Computed values

TaGeC$_2$ (P6$_3$mc, no. 186), (10$\bar{1}$0)-oriented surface, 8.4 Å thin film / PET-OMAD-S (machine-learned potential) / surface energy 1.6 J/m2
Zr$_5$AlSn$_3$ (P6$_3$/mcm, no. 193) / MS2 / density of states within about 0.4 eV of the Fermi level 0.615 states/eV per atom